First-principles data

K3Na3Bi7Te14 in R-3, (01-18) surface; r2SCAN+rVV10; surface energy: 0.4 J/m²
C₃Mo₂Tc₂(20-27) surface in P6₃/mmc, hexagonal; DFT-PBEsol; surface energy: 3.6 J/m²
SrAg2V4O12 in P4/nbm, (100) surface; DFT-r2SCAN; surface energy: 0.6 J/m²
Al₂NiO₆Si(10-14) surface in R3, rhombohedral; r2SCAN+U (remark: may be polar); surface energy: 1.7 J/m²
N₂O₆Sc₇(-212) surface in P-1, triclinic; DFT-r2SCAN; surface energy: 1.2 J/m²
As₃₂BeMg₁₅Si₁₆(112) surface in P-4, tetragonal; DFT-r2SCAN; surface energy: 0.9 J/m²
InSn₄Te₂(01-15) surface in R3m, rhombohedral; DFT-r2SCAN; surface energy: 0.5 J/m²
Cs₂HfO₁₂W₃(111) surface in P4₃32, cubic; DFT-r2SCAN (remark: perhaps lowered by a distortion); surface energy: 1.1 J/m²